4H-SiC (space group P63mc), Cr on Si's site, in its lowest form at each charge; hybrid DFT (HSE06) (remark: not checked against measurements); lowest eigenvalue of the elastic dipole tensor in charge state +1, with the Fermi level at the VBM (positive for lattice expansion) -1.6 eV; elastic dipole tensor, middle principal component, q = +1, E_F at VBM, positive if the defect expands the lattice 2.5 eV; highest elastic dipole principal value for the defect with charge +1, Fermi level at the top of the valence band (expansion positive) 3.7 eV
diamond cubic Si (space group Fd-3m), Sn on Si's site next to interstitial C, in its lowest form at each charge; DD-r²SCAN; lowest eigenvalue of the elastic dipole tensor in charge state +1, with the Fermi level at the VBM (positive for lattice expansion) 1.2 eV; elastic dipole tensor, middle principal component, q = +1, E_F at VBM, positive if the defect expands the lattice 13.9 eV; highest elastic dipole principal value for the defect with charge +1, Fermi level at the top of the valence band (expansion positive) 22.9 eV
hexagonal close-packed Ti, gallium-vacancy complex (Ga_Ti–V_Ti), most stable configuration on the diffusion path; RPBE (remark: a rival form or path lies close; the same calculation in PBEsol missed its lab check); minimum principal component of the elastic dipole tensor (positive = expansive) -8.2 eV; intermediate principal elastic dipole component (sign convention: positive = expansive) -5.9 eV; largest principal value of the elastic dipole tensor (positive for lattice expansion) -5.0 eV
bixbyite In2O3, nickel substitutional on indium (Ni_In), most favourable atomic arrangement for each defect charge; DD-r²SCAN (remark: the supercell may bias an open shell's anisotropy; not checked against measurements); lowest eigenvalue of the elastic dipole tensor in charge state -1, with the Fermi level at the VBM (positive for lattice expansion) -5.7 eV; elastic dipole tensor, middle principal component, q = -1, E_F at VBM, positive if the defect expands the lattice -5.7 eV; highest elastic dipole principal value for the defect with charge -1, Fermi level at the top of the valence band (expansion positive) -4.8 eV
rutile GeO2 (space group #136), nitrogen–vacancy defect pair (N_O–V_O), most favourable atomic arrangement for each defect charge; hybrid DFT (HSE06) (remark: the supercell may bias an open shell's anisotropy; not checked against measurements); lowest eigenvalue of the elastic dipole tensor in charge state +2, with the Fermi level at the VBM (positive for lattice expansion) -1.7 eV; elastic dipole tensor, middle principal component, q = +2, E_F at VBM, positive if the defect expands the lattice 11.6 eV; highest elastic dipole principal value for the defect with charge +2, Fermi level at the top of the valence band (expansion positive) 15.1 eV
monoclinic ZrO2 (space group #14), tellurium substitutional on oxygen (Te_O), most favourable atomic arrangement for each defect charge; hybrid DFT (HSE06) (remark: not checked against measurements); lowest eigenvalue of the elastic dipole tensor in charge state 0 (positive for lattice expansion) 5.4 eV; second-largest principal component of the elastic dipole tensor for charge state 0 (positive if the defect expands the lattice) 18.0 eV; P_1 in the 0 charge state (elastic dipole principal values ordered P_1 ≥ P_2 ≥ P_3, positive for dilatation of the crystal) 40.0 eV
cubic Y2O3 (space group #206), yttrium-site vacancy (V_Y), most favourable atomic arrangement for each defect charge; DD-r²SCAN (remark: the supercell may bias an open shell's anisotropy; not checked against measurements); lowest eigenvalue of the elastic dipole tensor in charge state 0 (positive for lattice expansion) -3.9 eV; second-largest principal component of the elastic dipole tensor for charge state 0 (positive if the defect expands the lattice) 7.4 eV; P_1 in the 0 charge state (elastic dipole principal values ordered P_1 ≥ P_2 ≥ P_3, positive for dilatation of the crystal) 9.8 eV
β-Ga2O3, nitrogen–vacancy defect pair (N_O–V_O), most favourable atomic arrangement for each defect charge; DFT (r2SCAN) (remark: the supercell may bias an open shell's anisotropy; not checked against measurements); lowest eigenvalue of the elastic dipole tensor in charge state +2, with the Fermi level at the VBM (positive for lattice expansion) 5.0 eV; elastic dipole tensor, middle principal component, q = +2, E_F at VBM, positive if the defect expands the lattice 8.0 eV; highest elastic dipole principal value for the defect with charge +2, Fermi level at the top of the valence band (expansion positive) 9.4 eV
fcc Ir (space group Fm-3m), Pd on Ir's site next to a vacancy of Ir, in the lowest form on its migration path; DFT (r2SCAN) (remark: the same calculation in PBEsol missed its lab check); minimum principal component of the elastic dipole tensor (positive = expansive) -11.5 eV; intermediate principal elastic dipole component (sign convention: positive = expansive) -11.3 eV; largest principal value of the elastic dipole tensor (positive for lattice expansion) -10.7 eV
Nb (space group Im-3m), Ge on Nb's site next to a vacancy of Nb, in the lowest form on its migration path; RPBE (remark: the same calculation in PBEsol missed its lab check); minimum principal component of the elastic dipole tensor (positive = expansive) -12.7 eV; intermediate principal elastic dipole component (sign convention: positive = expansive) -12.7 eV; largest principal value of the elastic dipole tensor (positive for lattice expansion) -10.2 eV
C54 TiSi2 (space group #70), silver substitutional on titanium (Ag_Ti); DFT (PBEsol) (remark: not checked against measurements); minimum principal component of the elastic dipole tensor (positive = expansive) 0.7 eV; intermediate principal elastic dipole component (sign convention: positive = expansive) 4.5 eV; largest principal value of the elastic dipole tensor (positive for lattice expansion) 5.4 eV
bcc W, titanium-vacancy complex (Ti_W–V_W), most stable configuration on the diffusion path; RPBE (remark: a rival form or path lies close; the same calculation in PBEsol missed its lab check); minimum principal component of the elastic dipole tensor (positive = expansive) -10.4 eV; intermediate principal elastic dipole component (sign convention: positive = expansive) -10.3 eV; largest principal value of the elastic dipole tensor (positive for lattice expansion) -10.1 eV